First-principles data

r2SCAN+rVV10 gives the reaction Si-N + H2 → Si-H + H-N of one molecule with one Si-N bond in silicon-rich amorphous SiN:H containing 13 at.% hydrogen (modeled as Si52N56H16) (at one 1.79 Å bond picked for a low product, with the attacked Si bonded to 3 N and 1 Si, and the leaving N to 3 Si at angles of 111° and 128° to the bond) (remark: the glass is a bond-switching model) a zero-point shift in the energy of the molecular precursor state at the bond (free gas and empty glass as reference) of 0.12 eV, a zero-point energy correction to the transition-state energy relative to the free gas and the empty glass of 0.10 eV and a ZPVE contribution to the reaction energy ΔE_r (w.r.t. the gas-phase reactant and guest-free glass) of 0.30 eV.

rev-vdW-DF2//r2SCAN+rVV10 predicts that the removal of one surface atom as GaCl3(g) on initially bare amorphous InGaZnO4 surface at an adsorbed HCl coverage of 7.7 nm⁻² (1.16 nm² cell) (remark: not checked against measurements; a rebuilt layer, which a real surface needn't reach; an upper bound; one patch of a glass that a learned potential made) has a ΔE_rem (minimum over sites found, any ligands supplied by the surface) of 3.65 eV.

r2SCAN-D4/SMD//B3LYP-D4 gives the cleavage of the Si–Si bond in the Si cluster model Si(SiH3)F2-SiH3 by NH3 in water (3 further explicit waters, etchant at 1 mol/L, associative path) (remark: this method missed its lab check; in ωB97M-V/SMD it lies below a neighboring minimum, so is no barrier from that side) a Gibbs free energy change at 25 °C from the separated reactants to the third transition state (2 H transfers) of 68.5 kJ/mol.

optB88-vdW//rev-vdW-DF2 gives the reaction cyclo[CH2CH2CH2CHCH]* → cyclo[CH2CH2CHCHCH]* + H* on Al-terminated γ-TiAl(110) (remark: not checked against measurements) a ΔE of reaction with adsorbates at infinite separation of -0.05 eV.

r2SCAN on r2SCAN+rVV10 geometries predicts that a surface Ru atom (bonded to H and 9 Ru; level with the adsorbate-free surface's top heavy atom; one of 3 alike) beside reacted W(NtBu)2(NMe2)2 (split into C10H24N3W (on Ru) and C2H6N (on Ru)) on clean (0001) surface of ruthenium (coverage 0.63 per nm²) (remark: other products may be lower) has a Bader atomic charge q(Ru) in the electronic ground state of -0.01 e and a Bader atomic charge q(Ru) in the core-hole final state, hole charge counted of -0.28 e.

scalar-relativistic MP2 gives an isolated neutral H–Rb atom pair (lowest electronic state found, relative to the separate atoms) (remark: not checked against measurements) an E_int at R = 0.05 Å of 7143.7 eV, an E_int at R = 0.07 Å of 4477.5 eV, an E_int at R = 0.1 Å of 2630.3 eV, an E_int at R = 0.125 Å of 1834.8 eV, an E_int at R = 0.15 Å of 1335.6 eV and an E_int at R = 0.2 Å of 769.4 eV.

transition-state theory on r2SCAN+rVV10 gives the reaction Ti-O + H2O → Ti-OH + H-O of one molecule with one Ti-O bond in a-TiO2 (at one 1.88 Å bond picked for a low transition state, with the attacked Ti bonded to 5 O, and the leaving O to 3 Ti at angles of 101° and 127° to the bond) (remark: not checked against measurements; a learned potential made the glass; other bonds change too; the search is unsure in glasses with a metal; the attacked bond doesn't fully break; no tunnelling or back reaction) a log10 rate coefficient (s⁻¹, molecule already at the bond, 400 °C) of 8.1, a log10 per-bond rate (s⁻¹, equilibrated with 1 bar of gas, 400 °C) of 6.8, a log10 rate coefficient (s⁻¹, molecule already at the bond, 900 °C) of 10.1 and a log10 per-bond rate (s⁻¹, equilibrated with 1 bar of gas, 900 °C) of 6.0.

ωB97X-D3(BJ) predicts that gaseous MoHF4 has a net dipole moment of 0.42 D.